DFT results

Nb₄CuP (P4/mcc); DFT (r2SCAN); atomic volume 15.8 Å³/atom
Ca₈Mn₃N₈ (C2/m); DFT (r2SCAN); bulk modulus B_0 79 GPa